[optB88-vdW//rev-vdW-DF2] conversion of adsorbed N2H4 to adsorbed NH2NH plus adsorbed hydrogen on Rh(111) covered beforehand by 1.3 hfac per nm², 1.57 nm² cell, hfac: hexafluoroacetylacetonate (remark: not checked against measurements): reaction energy at infinite separation of the adsorbed species = -0.05 eV
[optB88-vdW//rev-vdW-DF2] AlH(CH3)2(ads) → Al(CH3)2(ads) + H(ads) on RuAl(100) (Al termination, Al precoverage 14.9 nm⁻²), cell cross-section 1.07 nm^2 (remark: this method puts whole depositions too far uphill; the layer is metastable): reaction energy at infinite separation of the adsorbed species = 0.12 eV